Simulation summary

rhombohedral ordered PbTe₀.₅S₀.₅ (space group R-3m, rhombohedral) by r2SCAN -> mass density 7.808 g/cm3, mean nearest-neighbor separation 3.076 Å, lattice parameter along the a axis 4.423 Å, unit-cell edge length c 21.62 Å, average Pb-site bond length (6 nearest neighbors) 3.129 Å
hexagonal Al-W-Co compound AlWCo₆ (space group P-6m2, hexagonal) by PBE -> mass density 10.14 g/cm3, mean nearest-neighbor separation 2.502 Å, lattice parameter along the a axis 5.095 Å, unit-cell edge length c 4.112 Å, average Al-site bond length (12 nearest neighbors) 2.539 Å
hexagonal TaW₂CN₂ (space group P-6m2, hexagonal) by PBEsol -> mass density 15.76 g/cm3, mean nearest-neighbor separation 2.190 Å, lattice parameter along the a axis 2.898 Å, unit-cell edge length c 8.523 Å, average W-site bond length (6 nearest neighbors) 2.186 Å
InGa2P3 (space group P63mc) by PBE -> mass density 4.239 g/cm3, mean nearest-neighbor separation 2.416 Å, lattice parameter along the a axis 3.985 Å, unit-cell edge length c 19.78 Å, average P-site bond length (4 nearest neighbors) 2.453 Å
rhombohedral ordered Ge₀.₂₅Sn₀.₇₅C (space group R3m, rhombohedral) by PBEsol -> mass density 6.476 g/cm3, mean nearest-neighbor separation 2.023 Å, lattice parameter along the a axis 3.159 Å, unit-cell edge length c 42.45 Å, average distance from the Sn site to its first coordination shell 2.136 Å
tetragonal Ba₂TiMnO₆ (barium titanium manganese oxide) (space group P4/mmm, tetragonal) by PBEsol (remark: not the ground state) -> mass density 6.424 g/cm3, mean nearest-neighbor separation 2.113 Å, lattice parameter along the a axis 3.952 Å, unit-cell edge length c 7.835 Å, average Ba-site bond length (12 nearest neighbors) 2.787 Å
trigonal YPb₂Ge₂ (yttrium lead germanide) (space group P-3m1, trigonal) by PBE -> mass density 7.436 g/cm3, mean nearest-neighbor separation 2.895 Å, lattice parameter along the a axis 4.290 Å, unit-cell edge length c 9.088 Å, average Pb-site bond length (4 nearest neighbors) 3.128 Å
tetragonal lithium metatantalate (space group P4/mbm, tetragonal) by PBEsol -> mass density 6.934 g/cm3, mean nearest-neighbor separation 2.050 Å, lattice parameter along the a axis 5.370 Å, unit-cell edge length c 3.918 Å, smallest separation between any tantalum atom and another atom 1.959 Å [experimental value: LiTaO3 (trigonal (3m), R3c): density 7.46 g/cm³ (single crystal)]
monoclinic GeZrO₄ (space group Pc, monoclinic) by PBEsol -> mass density 5.984 g/cm3, mean nearest-neighbor separation 1.869 Å, lattice parameter along the a axis 4.854 Å, unit-cell parameter b 4.935 Å, unit-cell edge length c 5.311 Å, β angle of the conventional unit cell 96.20 degrees
hexagonal MnPtAs (manganese platinum arsenide) (space group P-62m, hexagonal), AFM, alternating (0001) planes by PBE -> mass density 11.08 g/cm3, mean nearest-neighbor separation 2.524 Å
Ru2Ni3Si10 (space group I4/mmm) by LDA -> mass density 5.397 g/cm3, mean nearest-neighbor separation 2.345 Å, lattice parameter along the a axis 3.813 Å, unit-cell edge length c 27.90 Å, average Ni-site bond length (8 nearest neighbors) 2.323 Å
tetragonal Al₅N₃As₂ (space group I-4m2, tetragonal) by PBE -> mass density 3.685 g/cm3, mean nearest-neighbor separation 2.100 Å, lattice parameter along the a axis 3.528 Å, unit-cell edge length c 23.66 Å, average N-site bond length (4 nearest neighbors) 1.986 Å